Simulation summary

a-InGaZnO4 model prepared by cooling at 3 K/ps, O atom (bonded to 1 In, 1 Ga and 2 Zn; to 1 In, 1 Ga and 1 Zn without the defect; 2.92 Å from the defect) at an O vacancy holding one H (charge +1; as H on metal; the missing O was bonded to 1 In, 1 Ga and 2 Zn; nearest metals Zn at 1.7 Å, Zn at 1.8 Å, Ga at 2.1 Å, In at 3.0 Å and Zn at 3.2 Å) by HSE06 on r2SCAN geometries (remark: such values missed their lab check; a learned potential made the glass; includes a lasting rearrangement of the glass) => oxygen-17 quadrupolar coupling C_Q -2.35 MHz
bare TiN(100) surface, Mo(C6H6)2 adsorbed on a full inhibitor layer of aniline (bound by aniline → C6H6N* + ½ H2; 4.5 per nm²), less one molecule per cell,, 1.78 nm² cell, gas at 10 Pa by transition-state theory on r2SCAN+rVV10 (remark: not checked against measurements; a structure isn't fully relaxed; with estimated vibrations) => log10 of the equilibrium fractional coverage of the molecular (non-dissociated) precursor state at 250 °C, ignoring its reactions -5.2
electron-impact cracking of GeF(NH2)2 gas to Ge(NH2)2⁺ + F + 2e⁻ by CCSD(T)//ωB97X-D3(BJ) (remark: not checked against measurements) => thermochemical threshold at 0 K 12.00 eV
ruthenium(40-41) [#194], unreconstructed, terrace ending in a close pair of planes, vicinal to (10-10), lowest-energy edge termination in PBEsol, whose least coordinated atom is Ru with 8 neighbours by GGA-PBEsol (remark: not checked against measurements) => surface energy γ 3.5 J/m2
the reaction HCl* → Cl* + H* on Si-terminated C54-TiSi2(111) precovered with 7.3 Cl per nm², 1.36 nm² cell by harmonic transition-state theory on r2SCAN+rVV10//rev-vdW-DF2 (remark: the same calculation in rev-vdW-DF2 missed its lab check on clean surfaces' barriers; the surface itself rearranges; an adsorbed state may be short-lived; the layer has a lower arrangement that the search missed; counts from the reactant's rearranged layer; the top may be too high, as its layer is in a higher form than the reactant's; may include a further rebuilding of the surface) => log10 of the reverse rate constant in s⁻¹ at 300 °C, per site at unit coverages 1.7
a shorted capacitor of polar (Pca21) HfO2 (001) between Ti(0001) electrodes, 8 cation planes thick, hcp Ti strained to fit the film, abrupt single-domain model, polarization counted from cubic fluorite, planes counted from the interface that the polarization points away from by r2SCAN+rVV10 (remark: not checked against measurements) => mean QTAIM charge of the cations in cation plane 7 2.62 e, mean QTAIM charge of the cations in cation plane 8 1.71 e
gaseous MoF4, name: molybdenum tetrafluoride by r2SCAN-D4//ωB97X-D3(BJ) (remark: not checked against measurements) => vertical IP 9.62 eV, adiabatic ionization energy (AIE) 9.19 eV, vertical electron affinity (VEA) 0.16 eV, EA_adiab 2.22 eV, VDE (anion) 3.37 eV
a 5-atom Mo cluster on β-Si3N4(10-10) with 4.5 NH2 and 4.5 NH per nm², unreacted with the surface by GGA-PBEsol (remark: the same calculation in r2SCAN+rVV10 missed its lab check; the flat form isn't level) => energy of the heaped or upright form less the flat-lying form -2.12 eV
amorphous HfO2 with 6.7 OH per nm², reaction O-H* + HfCp2Me2 → O-Hf(C5H5)2Me* + CH4 (HfCp2Me2 = bis(cyclopentadienyl)dimethylhafnium) at a full inhibitor layer of acetylacetone (enol) (bound by Hacac + OH* → C5H7O2* + H2O; 3.3 per nm²), 1.19 nm² cell by r2SCAN+rVV10 (remark: a surface atom is drawn up, over an unknown barrier; an unconfirmed saddle; one patch of a glass that a learned potential made) => reacting H–C bond distance at the saddle point 1.43 Å, reacting Hf–O bond distance at the saddle point 2.24 Å, reacting O–H bond distance at the saddle point 1.16 Å, reacting Hf–C bond distance at the saddle point 2.61 Å
clean Cu(111) surface, full inhibitor layer of aniline (bound by aniline → C6H6N* + ½ H2), 1.48 nm² cell, 5.4 molecules per nm² by r2SCAN+rVV10 (remark: the full layer is unfavourable at 200 °C and 100 Pa) => diameter of the largest gap after removing the most weakly bound molecule 1.8 Å, covered area fraction (van der Waals spheres) 1, D_max of the openings in the layer 0.1 Å, average height of each molecule's highest atom above the surface 6.4 Å
methylated amorphous SiO2 (a model of SiOCH), with 2.8 Si-CH3 and 1.4 OH per nm², acetylacetone (enol) adsorbed, 1.45 nm² cell by r2SCAN+rVV10 (remark: one patch of a glass that a learned potential made; the slab may have a lower form) => closest O···H contact, O of the molecule to H of the surface 1.67 Å, adsorbate net charge from Bader analysis 0.04 e
nitrogen incorporated in place of oxygen in an amorphous oxide of In, Ga and Zn in the atomic ratio 2:3:1, at an O site originally bonded to Ga at 1.86 Å, In at 2.05 Å, Ga at 2.23 Å by r²SCAN (remark: a learned potential made the glass; not checked against measurements, and a related check on crystals missed; the RPA puts such levels lower in energy; one site in one model; may include the glass's own relaxation) => (-1/+1) level's depth below the conduction band minimum 0.70 eV
loss of one H atom from adsorbed Si3H8 to the Ni/Si-terminated NiSi(111) surface, leaving SiH3SiH2SiH2* and H* by harmonic transition-state theory on r2SCAN+rVV10//rev-vdW-DF2 (remark: the same calculation in rev-vdW-DF2 missed its lab check on barriers) => 200 °C forward rate constant, log10(k/s⁻¹) 13.0, 300 °C forward rate constant, log10(k/s⁻¹) 13.1, 400 °C forward rate constant, log10(k/s⁻¹) 13.1, log10 of the reverse rate constant in s⁻¹ at 300 °C, per site at unit coverages 1.6, log10 γ at 300 °C, γ = reaction probability per gas-surface collision 0.0
amorphous Al2O3/amorphous Si3N4 heterostructure, O atom (bonded to 1 Si at 1.67 Å and 2 Al at 1.80 to 2.25 Å; 0.4 Å into the amorphous Al2O3 from the interface) in a stack by HSE06 ΔSCF (remark: atoms' shifts narrowly missed their lab check; one small model of the interface) => ΔE_B(O 1s) referenced to the average line position inside the a-Al2O3 layer -0.54 eV
molybdenum disilicide [#139], unsupported (001) film with a thickness of 0.78 nm, made, 6 atomic layers, both faces Si-terminated and cut 1.29 Å above the next Mo layer, 300 K, current along [110] by RPBE on rescaled r2SCAN geometries (remark: not checked against measurements; very sensitive to the Fermi level) => ballistic conductance per width G/W at -0.2 eV relative to the Fermi level 7.83 G₀/nm, ballistic conductance per width G/W at -0.1 eV relative to the Fermi level 5.27 G₀/nm, ballistic conductance per width G/W at +0.1 eV relative to the Fermi level 5.40 G₀/nm, ballistic conductance per width G/W at +0.2 eV relative to the Fermi level 6.54 G₀/nm
a-Al2O3 slab with 7.2 surface OH per nm², reaction Ru(tmm)(CO)3 → Ru(tmm)(CO)2* + CO (Ru(tmm)(CO)3 = tricarbonyl(trimethylenemethane)ruthenium), 1.11 nm² cell by r2SCAN+rVV10 (remark: not checked against measurements; one patch of a glass that a learned potential made; the slab has a lower form) => ΔE, separated reactants → adsorbed products 0.26 eV, reaction energy between isolated reactants and isolated products 0.58 eV, byproduct desorption energy, E_des 0.32 eV